[r²SCAN] Au₃GeSb₂ in I4/mmm: nearest-neighbour Au–Sb distance = 2.72 angstrom, nearest-neighbour Au–Ge distance = 2.80 angstrom
[r²SCAN] Be₂PbK₂F₈ in R3̄m: energy separation between the two highest valence bands = 0.77 eV
[r²SCAN] BaBi2Nb2O9 in Cmc21: conduction-band effective mass along c = 0.49 m_e, m_e* along b = 0.70 m_e
[r2SCAN shifted to the HSE06 gap] BiMgIrO6 in P-31c: n(E ⊥ c) at 589 nm = 3.25, refractive index for 589 nm light polarised parallel to the c-axis = 2.59